{"formula": "BaSr2CaO4", "sg": "P4/mmm", "xc": "rSCAN", "remark": "doubtful: the cell and its end members may not have kept one structure", "Sr₃CaO₄–Ba₃CaO₄ mixing energy (Pm3̄m endmembers as reference) [meV atom⁻¹]": 35.46}